HSE06 run on hexagonal FeHf6Se2 (P-62m) finished: N(E) within ~0.4 eV of EF = 0.408 states/eV per atom
r²SCAN run on tetragonal Al2Co3Fe (P4/mmm) (remark: doubtful: it includes the strain energy of another functional's geometry) finished: formation energy per atom = -0.4 eV atom⁻¹
SevenNet-0 (machine-learned potential) run on monoclinic Co4Ir2MoNb (Pm), 1:1 superlattice finished: Hill-averaged shear modulus GH = 46.63 GPa, Hill-averaged Young's modulus = 130.2 GPa, maximum zone-centre phonon frequency ω_max of the modelled cell = 213.5 cm^-1, Poisson's ratio (Hill) = 0.396, longitudinal sound velocity vl (polycrystalline) = 4.585 km/s, S-wave velocity of the polycrystalline material = 1.903 km/s
WC run on hexagonal CCuNSe (P63mc) (remark: doubtful: it includes the strain energy of another functional's geometry) finished: formation energy per atom = 0.3 eV atom⁻¹
MACE-MPA-0 (machine-learned potential) run on Ge2SeTe, sheet (remark: doubtful: it includes the strain energy of another functional's geometry) finished: formation energy per atom = -0.1 eV atom⁻¹
LDA run on CsCu2Cl2I (P21/m) (remark: doubtful: it includes the strain energy of another functional's geometry) finished: formation energy per atom = -1.1 eV atom⁻¹
HSE03 run on cubic perovskite BaNbO3 (Pm-3m) finished: N(E) within ~0.4 eV of EF = 0.226 states/eV per atom
r²SCAN run on HgAsP (R3m) (remark: doubtful: it includes the strain energy of another functional's geometry) finished: formation energy per atom = 0.1 eV atom⁻¹